short-circuited metal-insulator-metal stack of W(110), monoclinic P21/c HfO2(001) and W(110), 8 cation planes thick, clamped to the polar phase's lattice, twofold axis a along the polar phase's long axis, bcc W strained to fit the film, abrupt single-domain model by PBEsol with a finer k-mesh on r2SCAN+rVV10 geometries (remark: the same calculation in HSE06 missed its lab check) -> electron barrier (mean of both interfaces) 1.06 eV, hole barrier (mean of both interfaces) 2.96 eV